Simulation summary

compound & method & remark & result \\
\hline
amorphous Zr50Si37Y13 oxide & r2SCAN+rVV10 & a learned potential made the glass & material density 4.247 g/cm³; Young's modulus 105 GPa; average cation coordination 5.44; average bond distance 2.017 angstrom; formation energy E_f -3.40 eV per atom \\
amorphous In2O3-MgO (molar ratio 90.5:9.5) & r2SCAN with HSE06's shift & a learned potential made the glass & RI at 633 nm 2.142 \\
amorphous Fe71B11Si9Y9 & r²SCAN & a learned potential made the glass & material density 6.616 g/cm³; average coordination number 11.8; average bond distance 2.605 angstrom; formation energy E_f -0.0131 eV per atom \\
amorphous In54Ga17Zn17Sn12 oxide & r2SCAN+rVV10 & a learned potential made the glass & material density 6.471 g/cm³; Young's modulus 117 GPa; average cation coordination 5.28; average bond distance 2.088 angstrom; formation energy E_f -1.80 eV per atom \\
amorphous Se47Te31Ge22 & r2SCAN+rVV10 & a learned potential made the glass & material density 4.660 g/cm³; Young's modulus 15.5 GPa; average coordination number 2.48; average bond distance 2.494 angstrom; formation energy E_f -0.0828 eV per atom \\
amorphous Si52Sr35Y13 oxide & r²SCAN & a learned potential made the glass & zero-frequency dielectric constant 9.02 \\
amorphous SnO2-In2O3-Al2O3 (molar ratio 71:18.7:10.3) & r2SCAN with HSE06's shift & a learned potential made the glass & calculated Tauc gap 2.50 eV; RI at 633 nm 2.017 \\
amorphous Zr61Hf20Y19 oxynitride with 50% N & r2SCAN+rVV10 & a learned potential made the glass & material density 6.297 g/cm³; Young's modulus 140 GPa; average cation coordination 5.78; average bond distance 2.185 angstrom; formation energy E_f -2.67 eV per atom \\
amorphous La2O3-Y2O3 (molar ratio 61:39) & r²SCAN & a learned potential made the glass & zero-frequency dielectric constant 22.5 \\
amorphous SiO2-GeO2-Al2O3-P2O5 (molar ratio 41.7:35.6:17.2:5.5) & r2SCAN+rVV10 & a learned potential made the glass & material density 2.806 g/cm³; Young's modulus 59.1 GPa; average cation coordination 4.03; average bond distance 1.687 angstrom; formation energy E_f -2.56 eV per atom \\
amorphous SiO2-TiO2-Al2O3 (molar ratio 73.3:22:4.7) & r2SCAN+rVV10 & a learned potential made the glass & material density 2.465 g/cm³; Young's modulus 68.4 GPa; average cation coordination 4.13; average bond distance 1.683 angstrom; formation energy E_f -3.03 eV per atom \\
amorphous As46Se33Si21 & r2SCAN+rVV10 & a learned potential made the glass & material density 3.943 g/cm³; Young's modulus 20.2 GPa; average coordination number 2.88; average bond distance 2.393 angstrom; formation energy E_f -0.113 eV per atom \\
amorphous SnO2-Ga2O3-In2O3 (20.6 mol% Ga2O3 and 8.4 mol% In2O3, balance SnO2) & r2SCAN+rVV10 & a learned potential made the glass & material density 6.212 g/cm³; Young's modulus 124 GPa; average cation coordination 5.50; average bond distance 2.037 angstrom; formation energy E_f -1.82 eV per atom \\
amorphous Sr0.51Si0.49O1.14N0.23 & r²SCAN & a learned potential made the glass & energy of formation -2.793 eV per atom \\
amorphous La2O3-TiO2 (molar ratio 78.6:21.4) & r2SCAN with HSE06's shift & a learned potential made the glass & calculated Tauc gap 4.66 eV; RI at 633 nm 2.103 \\
amorphous Te59Ge21Sb20 & r²SCAN & a learned potential made the glass & zero-frequency dielectric constant 39.2 \\
non-crystalline SiCaAlOxNy (Si:Ca:Al = 53:36:11, O:N = 52:48) & r2SCAN with HSE06's shift & a learned potential made the glass & calculated Tauc gap 4.85 eV; RI at 633 nm 1.852 \\
amorphous C37H13N23Si27 (ρ = 2.996 g/cm³) & r²SCAN & a learned potential made the glass & zero-frequency dielectric constant 8.59 \\
amorphous As50Te36Se14 & r²SCAN & a learned potential made the glass & zero-frequency dielectric constant 16.9 \\
amorphous Zr0.8Si0.2O1.63N0.24 & r²SCAN & a learned potential made the glass & zero-frequency dielectric constant 20.8 \\
amorphous Te63Si28Sb9 & r2SCAN+rVV10 & a learned potential made the glass & material density 4.631 g/cm³; Young's modulus 17.9 GPa; average coordination number 2.69; average bond distance 2.598 angstrom; formation energy E_f 0.0149 eV per atom \\
amorphous Al2O3-Ta2O5-La2O3 (molar ratio 53:36:11) & r2SCAN with HSE06's shift & a learned potential made the glass & calculated Tauc gap 4.99 eV; RI at 633 nm 1.887 \\
amorphous Si0.45Hf0.3Al0.25O1.18N0.46 & r2SCAN with HSE06's shift & a learned potential made the glass & calculated Tauc gap 4.60 eV; RI at 633 nm 1.880 \\
amorphous In2O3-SiO2-ZnO (molar ratio 35.1:40.5:24.3) & r2SCAN with HSE06's shift & a learned potential made the glass & RI at 633 nm 1.867 \\
amorphous In2O3-WO3-ZnO (molar ratio 55:24.8:20.2) & r²SCAN & a learned potential made the glass & zero-frequency dielectric constant 20.4 \\
amorphous Se63Ge37 & r2SCAN+D3 & a learned potential made the glass & energy of formation -0.185 eV per atom \\
amorphous Zr38Hf35Ti27 oxide & r²SCAN & a learned potential made the glass & zero-frequency dielectric constant 24.8 \\
amorphous SiO2-MgO-Al2O3-TiO2 (molar ratio 57:25.7:11.7:5.6) & r2SCAN+rVV10 & a learned potential made the glass & material density 2.662 g/cm³; Young's modulus 83.8 GPa; average cation coordination 4.28; average bond distance 1.782 angstrom; formation energy E_f -3.02 eV per atom \\
amorphous S31Ge28As27Te14 & r2SCAN with HSE06's shift & a learned potential made the glass; this method failed a lab check: Tauc gap, between like materials & calculated Tauc gap 1.09 eV \\
amorphous TiO2-BaO (molar ratio 84:16) & r2SCAN with HSE06's shift & a learned potential made the glass & calculated Tauc gap 4.15 eV; RI at 633 nm 2.239 \\
amorphous SiO2-Al2O3-GeO2 (molar ratio 58.8:17.6:23.5) & r2SCAN+rVV10 & a learned potential made the glass & material density 2.729 g/cm³; Young's modulus 70.2 GPa; average cation coordination 4.06; average bond distance 1.692 angstrom; formation energy E_f -2.74 eV per atom \\
amorphous Nb2O5-PbO (molar ratio 33.3:66.7) & r2SCAN+rVV10 & a learned potential made the glass & material density 6.444 g/cm³; Young's modulus 48.2 GPa; average cation coordination 5.52; average bond distance 2.236 angstrom; formation energy E_f -2.32 eV per atom \\